DFT results

a dangling bond on an As atom back-bonded to one As, one Ga and one In, near the interface between Al2O3 and In0.5Ga0.5As(001) terminated by As (1.4 Å into the In0.5Ga0.5As from interface 2, the lower As-terminated (001) face of In0.5Ga0.5As against Al2O3, total charge 0, reaction: among the atoms of As• + HF, a step that breaks As-H and forms As-H) was studied in RPBE (remark: one path at one site in one model; the products have a lower arrangement; not checked against measurements), where its final-state energy relative to the isolated neutral dangling bond and gas-phase HF equals -0.78 eV.
A Si dangling bond (backed by three Si, a centre of the Pb family) near the interface of Si4O5N2 on a Si(001) substrate (0.9 Å into the Si from interface 1, total charge 0, reaction: Si• + HF → Si-F + H) was studied in HSE06 (remark: one path at one site in one model; the released atom ends up bonded, not free; an end point may not be fully relaxed; not checked against measurements), where its final-state energy relative to the isolated neutral dangling bond and gas-phase HF equals 0.13 eV and its energy of the separated products relative to the separated reactants equals 0.83 eV.
Within HSE06, a near-interface Si dangling bond with three Si back-bonds at Al2O3/Si(001) (0.9 Å into the Si from interface 1, the upper (001) face of Si against Al2O3, total charge 0, reaction: Si• + HF → Si-F + H) (remark: one path at one site in one model; the released atom ends up bonded, not free; not checked against measurements) is found to have a final-state energy relative to the isolated neutral dangling bond and gas-phase HF of -0.04 eV and an energy of the separated products relative to the separated reactants of 0.69 eV.
Within r2SCAN, a Si dangling bond (backed by three Si, a centre of the Pb family) near the interface of SiO2 on Si(110) (0.7 Å into the Si from interface 2, total charge 0, reaction: Si• + HF → Si-F + H) (remark: one path at one site in one model; the released atom ends up bonded, not free; an end point may not be fully relaxed; not checked against measurements) is found to have a final-state energy relative to the isolated neutral dangling bond and gas-phase HF of -0.09 eV and an energy of the separated products relative to the separated reactants of 0.49 eV.
Within r2SCAN+rVV10, a near-interface Si dangling bond with three Si back-bonds at HfO2/Si(001) (0.6 Å into the Si from interface 1, the upper (001) face of Si against HfO2, total charge 0, reaction: among the atoms of Si• + HF, a step that breaks Si-Si, Hf-F and O-H and forms Si-F, Si-H and O-Hf) (remark: one path at one site in one model; an end point may not be fully relaxed; the path dips below its end; not checked against measurements) is found to have a final-state energy relative to the isolated neutral dangling bond and gas-phase HF of -1.23 eV.
Within r2SCAN, a gallium dangling bond back-bonded to three nitrogen atoms near the interface of SiO2 on polar Al0.25Ga0.75N faces (0.6 Å into the Al0.25Ga0.75N from interface 1, the metal face, (0001), of Al0.25Ga0.75N against SiO2, total charge 0, reaction: Ga• + HF → Ga-F + H) (remark: one path at one site in one model; the released atom ends up bonded, not free; an end point may not be fully relaxed; the path dips below its end; not checked against measurements) is found to have a final-state energy relative to the isolated neutral dangling bond and gas-phase HF of -1.71 eV.